Calculated properties

| crystal | case | method | remark | result |
|---|---|---|---|---|
| Si(100)-2×1:Cl, with a single Cl on every dimer atom | reaction Cl* + MoOCl4 → MoOCl5* (bound by one of its O in the place of that Cl), 1.18 nm² cell | rev-vdW-DF2//r²SCAN+rVV10 | r2SCAN+rVV10 missed its lab check on barriers | surface reaction barrier starting from the adsorbed state 0.95 eV; apparent activation energy relative to the separated reactants 0.55 eV |
| a-Al2O3 slab with 7.2 surface OH per nm² | reaction O-H* + WOCl4 → O-WOCl3* + HCl at a full inhibitor layer of (dimethylamino)trimethylsilane (bound by SiMe3(NMe2) + H* → SiC3H9* + C2H7N; 2.7 per nm²), less one molecule per cell,, 1.11 nm² cell, gas at 10 Pa | transition-state theory on optB88-vdW//r²SCAN+rVV10 | not checked against measurements; one patch of a glass that a learned potential made; the slab has a lower form; with estimated vibrations | Arrhenius activation energy for reaction from the adsorbed state (400 °C) 0.56 eV; lg(k/s⁻¹) for the reaction starting from the adsorbed state, 400 °C 9.1; common logarithm of the rate coefficient for the reverse process (per second) at 400 °C 6.9; log10 k in s⁻¹ for the product desorption step at 400 °C 12.9; decadic logarithm of the reaction probability per incident molecule at 400 °C 0.0 |
| hydroxylated monoclinic HfO2(-111) surface with 2.3 terminal and 2.3 bridging OH groups per nm² | reaction O-[C3H9Si]* + Ru(EtCp)2 → O-Ru(EtCp)* + [C3H9Si]EtCp (Ru(EtCp)2 = bis(ethylcyclopentadienyl)ruthenium) at a full inhibitor layer of (dimethylamino)trimethylsilane (bound by SiMe3(NMe2) + H* → SiC3H9* + C2H7N; 3.1 per nm²), less one molecule per cell,, 1.31 nm² cell, gas at 10 Pa | transition-state theory on r²SCAN+rVV10 | not checked against measurements; from a constrained structure, not a true saddle; the reference layer relaxed to a lower form; with estimated vibrations | log10 of the first-order pre-exponential factor for reaction of the adsorbed species in s⁻¹ at 250 °C 13.2; lg(k/s⁻¹) for the reaction starting from the adsorbed state, 250 °C -30.6 |
| Si0.5Ge0.5(100) surface with each dimer's Si bearing OH and its Ge bearing H, on alternate sides of the dimer row | reaction MoF6 → MoF6* (in which the surface's Si-Ge bond parts), 1.22 nm² cell, gas at 10 Pa | transition-state theory on optB88-vdW//r²SCAN+rVV10 | r2SCAN+rVV10 missed its lab check on sticking probabilities; a spin crossing wasn't calculated; its electronic state is in doubt; one random arrangement of the alloy; the path was followed in a higher electronic state; with estimated vibrations | decadic logarithm of the reaction probability per incident molecule at 250 °C -0.7 |
| Mo (110), bare | reaction MoO2Cl2 → MoOCl2* + O* at a full inhibitor layer of butanethiol (bound by BuSH → C4H9S* + ½ H2; 5.9 per nm²), less one molecule per cell,, 1.54 nm² cell, gas at 10 Pa | transition-state theory on r²SCAN+rVV10 | not checked against measurements; from a constrained structure, not a true saddle; the top may be a constrained point on the way into the layer; with estimated vibrations | common logarithm of the rate coefficient for the reverse process (per second) at 400 °C -11.8; decadic logarithm of the reaction probability per incident molecule at 400 °C -0.2 |
| pristine (100) surface of TiN | hydridodimethylaluminium adsorbed on a full inhibitor layer of aniline (bound by aniline → C6H6N* + ½ H2; 4.5 per nm²), less one molecule per cell,, 1.78 nm² cell, gas at 10 Pa | transition-state theory on optB88-vdW//r²SCAN+rVV10 | not checked against measurements; with estimated vibrations | log10 of the equilibrium fractional coverage by the intact molecule at 250 °C, ignoring reactions 0.0 |
| Ru(0001), with a quarter layer of O in hcp hollows (2×2) | tetrakis(tert-butoxo)hafnium adsorbed, 1.76 nm² cell, gas at 10 Pa | transition-state theory on optB88-vdW//r²SCAN+rVV10 | not checked against measurements; includes a rearrangement of the surface | log10 of the equilibrium fractional coverage by the intact molecule at 250 °C, ignoring reactions -2.4 |
| wurtzite CoO(0001) with 5.7 bridging OH per nm² (a model of native cobalt oxide) | tricarbonyl(cycloheptatriene)molybdenum adsorbed, 1.40 nm² cell | transition-state theory on rev-vdW-DF2//r²SCAN+rVV10 | not checked against measurements; includes a rearrangement of the surface; the adsorbed molecule has a nearly broken bond; this method nearly closes the oxide's gap | Arrhenius activation energy of molecular desorption at 250 °C 0.98 eV; log10(k_des/s⁻¹) for molecular desorption at 150 °C 5.9; log10(k_des/s⁻¹) for molecular desorption at 250 °C 8.2; log10(k_des/s⁻¹) for molecular desorption at 350 °C 9.7; log10(k_des/s⁻¹) for molecular desorption at 450 °C 10.7 |
| bare Si-Co-Si-terminated CoSi2(111) surface | tetrakis(dimethylamido)hafnium adsorbed on a full inhibitor layer of butanethiol (bound by BuSH → C4H9S* + H*; 3.6 per nm²), less one molecule per cell,, 1.10 nm² cell | optB88-vdW//r²SCAN+rVV10 | not checked against measurements | energy change on adsorption of the intact molecule (negative if bound) -1.39 eV |
| amorphous SiO2 dried to 1.4 free OH per nm², with strained Si atoms exposed | bis(ethylbenzene)molybdenum adsorbed, 1.45 nm² cell | optB88-vdW//r²SCAN+rVV10 | not checked against measurements; one patch of a glass that a learned potential made; the slab has a lower form | energy change on adsorption of the intact molecule (negative if bound) -1.37 eV |
| Cu2O(100) with 5.6 bridging OH per nm² (a model of copper's native oxide) | reaction O-H* + MoO2(acac)2 → O-MoO2(acac)* + Hacac (MoO2(acac)2 = bis(acetylacetonato)dioxomolybdenum), 1.43 nm² cell, gas at 10 Pa | transition-state theory on HSE06-D3(BJ)//r²SCAN+rVV10 | r2SCAN+rVV10 missed its lab check on sticking probabilities; a lower path may exist; crowded by its periodic images; its electronic state is in doubt; the saddle covers only part of the step | Arrhenius activation energy for reaction from the adsorbed state (250 °C) 0.30 eV; lg(k/s⁻¹) for the reaction starting from the adsorbed state, 250 °C 10.0 |
| W (110), bare | reaction C11H26NSi* + H2O → C11H27NSi + OH* at a full inhibitor layer of (dimethylamino)dimethyl(octyl)silane (bound by SiMe2(nOct)(NMe2) → SiC11H26N* + CH3*; 1.3 per nm²), 1.48 nm² cell | rev-vdW-DF2//r²SCAN+rVV10 | r2SCAN+rVV10 missed its lab check on layers' densities and losses; crowded by its periodic images; the products lie above the transition state | surface reaction barrier starting from the adsorbed state 0.56 eV; apparent activation energy relative to the separated reactants 0.36 eV |
| disordered RuO2 layer on Ru(0001), with 3.8 OH per nm² (a model of ruthenium's native oxide) | H2 adsorbed on a full inhibitor layer of acetic acid (bound by AcOH + OH* → C2H3O2* + H2O; 3.8 per nm²), 1.57 nm² cell | r²SCAN+rVV10 | this method missed its lab check on layers' densities and losses; one patch of a glass that a learned potential made | energy change on adsorption of the intact molecule (negative if bound) -0.20 eV |
| Cu (111), bare | reaction [CH3S]* + Ru(tmm)(CO)3 → [CH3S]Ru(tmm)(CO)2* + CO (Ru(tmm)(CO)3 = tricarbonyl(trimethylenemethane)ruthenium) at a full inhibitor layer of methanethiol (bound by MeSH → CH3S* + ½ H2; 6.1 per nm²), 1.48 nm² cell, gas at 10 Pa | transition-state theory on r²SCAN+rVV10 | not checked against measurements; an unconfirmed saddle; with estimated vibrations | log10 of the first-order pre-exponential factor for reaction of the adsorbed species in s⁻¹ at 250 °C 12.6; lg(k/s⁻¹) for the reaction starting from the adsorbed state, 250 °C -6.1; decadic logarithm of the reaction probability per incident molecule at 250 °C -19.9 |
| Pt (111), bare | reaction HfCp(NMe2)3 → Hf(C5H5)(NMe2)2* + NMe2* (HfCp(NMe2)3 = (cyclopentadienyl)tris(dimethylamido)hafnium), 1.07 nm² cell | RPBE//r²SCAN+rVV10 | not checked against measurements; its electronic state is in doubt; other bonds change too | adsorbed-product state energy with respect to the isolated reactants 0.79 eV |
| amorphous MoO3 with 4.1 × 10¹⁴ OH/cm² (model of Mo native oxide) | MoCl5 adsorbed on a full inhibitor layer of bis(dimethylamino)dimethylsilane (bound by SiMe2(NMe2)2 + H* → SiC4H12N* + C2H7N; 2.0 per nm²), 1.46 nm² cell | HSE06-D3(BJ)//r²SCAN+rVV10 | not checked against measurements; a structure isn't fully relaxed; one patch of a glass that a learned potential made | energy change on adsorption of the intact molecule (negative if bound) -0.85 eV |
| bare C54-TiSi2(001) | reaction C2H3O2* + H2O → AcOH + OH* at a full inhibitor layer of acetic acid (bound by AcOH → C2H3O2* + H*; 3.2 per nm²), 1.57 nm² cell, gas at 10 Pa | transition-state theory on optB88-vdW//r²SCAN+rVV10 | r2SCAN+rVV10 missed its lab check on layers' densities and losses; includes a rearrangement of the surface; the loss may only thin the layer; the slab has a lower form | log10 of the net rate per site in s⁻¹ at 150 °C, ignoring competing reactions -7.4; log10 of the net rate per site in s⁻¹ at 250 °C, ignoring competing reactions -5.0; log10 of the net rate per site in s⁻¹ at 350 °C, ignoring competing reactions -3.4; log10 of the net rate per site in s⁻¹ at 450 °C, ignoring competing reactions -2.2 |
| amorphous WO3 with 4.1 OH/nm² (model of the native oxide on W) | reaction O-H* + MoCl5 → O-MoCl4* + HCl at a full inhibitor layer of acetic acid (bound by AcOH + OH* → C2H3O2* + H2O; 3.4 per nm²), less one molecule per cell,, 1.46 nm² cell | r²SCAN+rVV10 | an unconfirmed saddle; may be too low, as electrons probably enter the slab's coarsely sampled conduction band; one patch of a glass that a learned potential made | H–Cl distance between the reacting atoms in the transition state 1.32 Å; Mo–O distance between the reacting atoms in the transition state 2.01 Å; O–H distance between the reacting atoms in the transition state 1.76 Å; Mo–Cl distance between the reacting atoms in the transition state 2.71 Å |
| β-Si3N4(0001) with 6.0 OH and 6.0 NH per nm², carrying the product of O-H* + Ru(EtCp)(NC4H4) → O-Ru(EtCp)* + pyrrole | reaction Ru(EtCp)* + H2 → RuH(EtCp)* + H* (with that H on an atom that held the fragment), 1.50 nm² cell | r²SCAN+rVV10 | the slab has a lower form | Bader atomic charge of the O atom taking part in the reaction, at the transition state -1.45 e; Bader atomic charge of the Ru atom taking part in the reaction, at the transition state 0.65 e |
| Ta (110), bare | reaction Hf(NMe2)4 → HfC6H18N3* + C2H5N* + H* (in which further bonds part too; Hf(NMe2)4 = tetrakis(dimethylamido)hafnium), 1.23 nm² cell | r²SCAN+rVV10 | - | lower bound on ν_imag of the transition state 59 cm⁻¹ |
| hydroxylated ZrO2(-111) in the monoclinic phase, with 4.5 bridging OH/nm² | reaction Zr(NMe2)4 → Zr(NMe2)4* (between the inhibitors; Zr(NMe2)4 = tetrakis(dimethylamido)zirconium) at a full inhibitor layer of butanethiol (bound by BuSH + OH* → C4H9S* + H2O; 3.0 per nm²), less one molecule per cell,, 1.33 nm² cell, gas at 10 Pa | transition-state theory on r²SCAN+rVV10 | not checked against measurements; a lower path may exist; from a constrained structure, not a true saddle; the top may be a constrained point on the way into the layer; with estimated vibrations | log10 of the first-order pre-exponential factor for reaction of the adsorbed species in s⁻¹ at 250 °C 13.5; lg(k/s⁻¹) for the reaction starting from the adsorbed state, 250 °C 5.9 |
| a-Si2N2O (NH2: 1.7 nm⁻², OH: 3.4 nm⁻², NH: 3.4 nm⁻²) | bis(cyclopentadienyl)ruthenium adsorbed, 1.18 nm² cell | optB88-vdW//r²SCAN+rVV10 | not checked against measurements; one patch of a glass that a learned potential made; the slab has a lower form | energy change on adsorption of the intact molecule (negative if bound) -0.90 eV |
| a-InGaZnO4 slab with 6.9 surface OH per nm² | reaction O-H* + Ru(PhEt)(Et-chd) → O-Ru(Et-chd)(PhEt·H)* (Ru(PhEt)(Et-chd) = (1-ethyl-1,4-cyclohexadiene)(ethylbenzene)ruthenium), 1.16 nm² cell, gas at 10 Pa | transition-state theory on optB88-vdW//r²SCAN+rVV10 | r2SCAN+rVV10 missed its lab check on sticking probabilities; a higher saddle may lie on the way; a lower path may exist; an unconfirmed saddle; crowded by its periodic images; from a constrained structure, not a true saddle; one patch of a glass that a learned potential made; the product can fall back, so it assumes a further step that takes 1 s; the slab has a lower form; with estimated vibrations | log10 of the net rate per site in s⁻¹ at 150 °C, ignoring competing reactions -9.8; log10 of the net rate per site in s⁻¹ at 250 °C, ignoring competing reactions -10.3; log10 of the net rate per site in s⁻¹ at 350 °C, ignoring competing reactions -11.2; log10 of the net rate per site in s⁻¹ at 450 °C, ignoring competing reactions -11.9 |
| pristine (100) surface of TiC | MoOCl4 adsorbed, 1.21 nm² cell | transition-state theory on rev-vdW-DF2//r²SCAN+rVV10 | not checked against measurements | Arrhenius activation energy of molecular desorption at 250 °C 3.42 eV; log10(k_des/s⁻¹) for molecular desorption at 150 °C -22.0; log10(k_des/s⁻¹) for molecular desorption at 250 °C -14.2; log10(k_des/s⁻¹) for molecular desorption at 350 °C -8.9; log10(k_des/s⁻¹) for molecular desorption at 450 °C -5.1 |